| Compound | Space group | Theory | G-modulus [GPa] | Young's modulus of elasticity [GPa] |
|---|---|---|---|---|
| BaSi2B2O8 | Pnma | r2SCAN | 60 | 142 |
| Ag2Ca3Ge | P-3m1 | r2SCAN | 27 | 67 |
| Sb2Sc3Se | Immm | PBEsol | 44 | 111 |
| AcHf2N3 | Immm | r2SCAN | 108 | 273 |
| SrFeO4 (strontium ferrate(VI)) | I41/a | r2SCAN | 28 | 74 |
| LaO6SbSn | P312 | r2SCAN | 58 | 153 |
| CuKS3Zr | Cmcm | r2SCAN | 27.6 | 68.5 |
| Mo2Nb3Ta2 | I4mm | r2SCAN | 45 | 127 |
| Ga3Ru4V | R-3m | r2SCAN | 112 | 290 |
| Ba8GaIn2 | C2/m | r2SCAN | 9 | 23 |
| BiHg2La | P4/mmm | PBEsol | 25 | 66 |
| C15b Cu5Zr | - | PBEsol | 67 | 177 |